* F2 adsorbed on fluorinated rutile SnO2(110) with 4.7 terminal and 4.7 bridging F per nm², molecular adsorption, coverage 0.78 nm⁻²: r2SCAN+rVV10 deformation energy of the substrate 0.00 eV, molecular deformation energy on adsorption 0.00 eV, interaction energy of adsorbate and substrate frozen in their adsorbed geometries -0.19 eV, nonlocal dispersion component of E_ads -0.10 eV, change in vibrational zero-point energy (ZPE) due to adsorption 0.02 eV, top harmonic vibrational wavenumber of the adsorbate 1025 cm-1
* ClF3 adsorbed on Ge(100)-(2×1), with one OH and one H on each dimer, and every OH on the same side of the row, coverage 0.78 per nm², intact: r2SCAN+rVV10 (remark: at best metastable, as a reacted form is lower in r2SCAN+rVV10) deformation energy of the substrate 0.16 eV, molecular deformation energy on adsorption 0.27 eV, interaction energy of adsorbate and substrate frozen in their adsorbed geometries -1.35 eV, nonlocal dispersion component of E_ads -0.18 eV, change in vibrational zero-point energy (ZPE) due to adsorption 0.01 eV, top harmonic vibrational wavenumber of the adsorbate 631 cm-1
* WCl5(ads) on clean Al(111), molecular adsorption, coverage 0.91 nm⁻²: r2SCAN+rVV10 deformation energy of the substrate 0.60 eV, molecular deformation energy on adsorption 3.33 eV, interaction energy of adsorbate and substrate frozen in their adsorbed geometries -6.83 eV, nonlocal dispersion component of E_ads -0.55 eV, change in vibrational zero-point energy (ZPE) due to adsorption 0.01 eV, top harmonic vibrational wavenumber of the adsorbate 350 cm-1
* RuCp2 adsorbed on AlN(0001), with three F for every four top Al atoms, molecular adsorption, coverage 1.00 nm⁻²: r2SCAN+rVV10 (remark: the slab has an unscreened polarization field; a bond of the surface opens) deformation energy of the substrate 1.89 eV, molecular deformation energy on adsorption 0.16 eV, interaction energy of adsorbate and substrate frozen in their adsorbed geometries -3.98 eV, nonlocal dispersion component of E_ads -0.60 eV
* SiMe4 adsorbed on a free monolayer of WSe2, molecular adsorption, coverage 0.66 nm⁻²: r2SCAN+rVV10 deformation energy of the substrate 0.00 eV, molecular deformation energy on adsorption 0.00 eV, interaction energy of adsorbate and substrate frozen in their adsorbed geometries -0.35 eV, nonlocal dispersion component of E_ads -0.28 eV
* TaCl5 adsorbed on hydroxylated wurtzite ZnO(0001), with 5.6 bridging OH per nm², coverage 0.92 per nm², intact: r2SCAN+rVV10 (remark: the slab has an unscreened polarization field; at best metastable, as a reacted form is lower in r2SCAN+rVV10; a bond of the surface opens) deformation energy of the substrate 3.10 eV, molecular deformation energy on adsorption 2.21 eV, interaction energy of adsorbate and substrate frozen in their adsorbed geometries -9.46 eV, nonlocal dispersion component of E_ads -0.50 eV, change in vibrational zero-point energy (ZPE) due to adsorption 0.02 eV, top harmonic vibrational wavenumber of the adsorbate 370 cm-1
* SiMe3Cl adsorbed on hydroxylated monoclinic ZrO2(001), with 7.5 bridging OH per nm², molecular adsorption, coverage 0.93 nm⁻²: r2SCAN+rVV10 (remark: at best metastable, as a reacted form is lower in r2SCAN+rVV10) deformation energy of the substrate 0.07 eV, molecular deformation energy on adsorption 0.03 eV, interaction energy of adsorbate and substrate frozen in their adsorbed geometries -0.75 eV, nonlocal dispersion component of E_ads -0.35 eV
* Mo(CO)6 bound to hydroxylated monoclinic HfO2(001), areal density of bridging OH 7.6/nm², molecular adsorption, coverage 0.95 nm⁻²: r2SCAN+rVV10 deformation energy of the substrate 0.03 eV, molecular deformation energy on adsorption 0.02 eV, interaction energy of adsorbate and substrate frozen in their adsorbed geometries -0.78 eV, nonlocal dispersion component of E_ads -0.48 eV
* EtSH adsorbed on bare ZrN(100), coverage 0.73 per nm², intact: r2SCAN+rVV10 deformation energy of the substrate 0.04 eV, molecular deformation energy on adsorption 0.04 eV, interaction energy of adsorbate and substrate frozen in their adsorbed geometries -1.04 eV, nonlocal dispersion component of E_ads -0.34 eV
* Mo(CO)6 adsorbed on F-terminated Si(100)-(2×1) with one F per dimer atom, molecular adsorption, coverage 0.85 nm⁻²: r2SCAN+rVV10 deformation energy of the substrate 0.01 eV, molecular deformation energy on adsorption 0.04 eV, interaction energy of adsorbate and substrate frozen in their adsorbed geometries -0.68 eV, nonlocal dispersion component of E_ads -0.42 eV
* CH4 adsorbed on fluorinated rutile GeO2(110) with 5.6 terminal and 5.6 bridging F per nm², molecular adsorption, coverage 0.93 nm⁻²: r2SCAN+rVV10 deformation energy of the substrate 0.00 eV, molecular deformation energy on adsorption 0.00 eV, interaction energy of adsorbate and substrate frozen in their adsorbed geometries -0.15 eV, nonlocal dispersion component of E_ads -0.10 eV, change in vibrational zero-point energy (ZPE) due to adsorption 0.03 eV, top harmonic vibrational wavenumber of the adsorbate 3147 cm-1
* CH4 on GaN(10-10) (F on every top Ga, H on every top N, one each), molecular adsorption, coverage 1.01 nm⁻²: r2SCAN+rVV10 deformation energy of the substrate 0.00 eV, molecular deformation energy on adsorption 0.01 eV, interaction energy of adsorbate and substrate frozen in their adsorbed geometries -0.25 eV, nonlocal dispersion component of E_ads -0.12 eV, change in vibrational zero-point energy (ZPE) due to adsorption 0.04 eV, top harmonic vibrational wavenumber of the adsorbate 3142 cm-1
* MeOH adsorbed on α-cristobalite SiO2(101) with 4.9 Si-H per nm², molecular adsorption, coverage 0.61 nm⁻²: r2SCAN+rVV10 deformation energy of the substrate 0.03 eV, molecular deformation energy on adsorption 0.00 eV, interaction energy of adsorbate and substrate frozen in their adsorbed geometries -0.38 eV, nonlocal dispersion component of E_ads -0.14 eV, change in vibrational zero-point energy (ZPE) due to adsorption 0.04 eV, top harmonic vibrational wavenumber of the adsorbate 3773 cm-1